{"compound": "HoTaO4", "space_group": "C2/c", "system": "Mg on Ho's site", "method": "r2SCAN with HSE06 band edges", "unpaired electrons outside 4f shells (charge +3)": 0.00, "unpaired electrons outside 4f shells (charge +2)": 1, "unpaired electrons outside 4f shells (charge +1)": 0.00, "unpaired electrons outside 4f shells (charge -1)": 0.00}
{"compound": "TiMg6O8", "space_group": "Fm-3m", "system": "substitutional Tm on the Mg site", "method": "r2SCAN with HSE06 band edges", "unpaired electrons outside 4f shells (charge +1)": 0.00, "unpaired electrons outside 4f shells (charge 0)": 1}
{"compound": "Na2K4Si6O15", "space_group": "C2/c", "system": "substitutional Tb on the Na site", "method": "r2SCAN with HSE06 band edges", "remark": "further charges may be stable", "unpaired electrons outside 4f shells (charge +2)": 0.00, "unpaired electrons outside 4f shells (charge +1)": 1}
{"compound": "O3-RhNaO2", "system": "substitutional Ho on the Na site", "method": "r2SCAN with HSE06 band edges", "remark": "further charges may be stable", "unpaired electrons outside 4f shells (charge +2)": 0.00, "unpaired electrons outside 4f shells (charge +1)": 1}
{"compound": "barium tetragermanate-type BaSi4O9", "space_group": "P321", "system": "substitutional Tb on the Ba site", "method": "r2SCAN with HSE06 band edges", "unpaired electrons outside 4f shells (charge +1)": 0.00, "unpaired electrons outside 4f shells (charge 0)": 1}
{"compound": "silicon", "system": "substitutional Gd", "method": "r2SCAN with HSE06 band edges", "unpaired electrons outside 4f shells (charge +1)": 0.00, "unpaired electrons outside 4f shells (charge 0)": 1, "unpaired electrons outside 4f shells (charge -1)": 0.00}
{"compound": "Fr2ZrW3O12", "space_group": "C2", "system": "Pm on Zr's site", "method": "r2SCAN with HSE06 band edges", "unpaired electrons outside 4f shells (charge +2)": 1, "unpaired electrons outside 4f shells (charge +1)": 0.00, "unpaired electrons outside 4f shells (charge -1)": 0.00}
{"compound": "Dy2OS2", "space_group": "Pnma", "system": "interstitial Dy", "method": "r2SCAN with HSE06 band edges", "unpaired electrons outside 4f shells (charge +3)": 0.00, "unpaired electrons outside 4f shells (charge +2)": 1}